Calculated properties

When AgCuBi₂O₂Se₂ in P4̄m2 is calculated with PBEsol (remark: doubtful: the gap is so narrow that the bands may be inverted), the CBM effective mass is 0.15 mₑ. We ran EV93 on Sr₃Sc₂O₆ in I4/mmm (shear strain of +2.25% between the [100] and [001] directions) and found that its CBM effective mass is 1.46 mₑ. When Ga4AlAs3Sb2 in Imm2 is calculated with MS-PBEl, the CBM effective mass is 0.03 mₑ. We ran TM on CaO2 in C2/c (remark: doubtful) and found that its CBM effective mass is 0.95 mₑ. When Be2HgZn2Se5 in R3m (+1.5% uniaxial strain along [11-20]) is calculated with PBEsol, the CBM effective mass is 0.11 mₑ. When SrBi₂O₄ in C2/m (3 GPa) is calculated with r2SCAN+D3(BJ), the CBM effective mass is 0.44 mₑ. We ran HLE16 on InScN₂ in P3̄m1 (fixed GaScN₂ cell) (remark: doubtful) and found that its CBM effective mass is 0.29 mₑ. We ran TM on wolframite-type ScTaO₄ (+2.4% axial strain in the [010] direction) and found that its CBM effective mass is 1.59 mₑ. We ran SCAN+rVV10 on C₇H₆N₂ in P2₁ (0.5 GPa) and found that its CBM effective mass is 2.84 mₑ. We ran HLE17 on Ba2In2O5 in Ima2 and found that its CBM effective mass is 0.31 mₑ. We ran HSE06+D3(BJ) on C8H6N2O2Se4 in P-1 (+0.8% biaxial strain in the (100) plane) (remark: doubtful) and found that its CBM effective mass is 0.77 mₑ. When AgLiIn2Te4 in Aem2 is calculated with r²SCAN, the CBM effective mass is 0.12 mₑ. We ran r2SCAN+rVV10 on C₃H₅Br₅NNb in Pna2₁ (remark: doubtful) and found that its CBM effective mass is 3.45 mₑ. When B3 BeTe (-1.2% axial strain in the [110] direction) is calculated with WC, the CBM effective mass is 0.35 mₑ. We ran TASK on C₁₂H₈AgN₅O₃ in C2 (remark: doubtful) and found that its CBM effective mass is 3.00 mₑ. We ran PBEsol+D3 on SrO₂ in Pnma (10 GPa) and found that its CBM effective mass is 1.13 mₑ. When BaCu₂TiS₄ in I222 (4.5 GPa) is calculated with HSE06, the CBM effective mass is 0.77 mₑ. We ran HSE06 on RbKNaP in P6₃mc and found that its CBM effective mass is 0.17 mₑ. When WO3 (P21/c) at ambient pressure is measured, the electron mass is 0.9 m_e (298 K, approximate value). We ran LDA on ReO3-type WO₃ (10 GPa) (remark: doubtful) and found that its CBM effective mass is 0.23 mₑ. When MnS in I4̄m2 is calculated with LDA (VWN), the CBM effective mass is 2.36 mₑ. We ran LDA on Sr₃V₂O₈ in C2 (remark: doubtful) and found that its CBM effective mass is 1.93 mₑ. When C9H10N2 in P21 is calculated with rVV10, the CBM effective mass is 1.30 mₑ. We ran PBEsol on Mg3Zn3Se5Te in P3m1 and found that its CBM effective mass is 0.13 mₑ. When Hf₂ZrTiO₈ in Pm is calculated with r²SCAN, the CBM effective mass is 1.41 mₑ.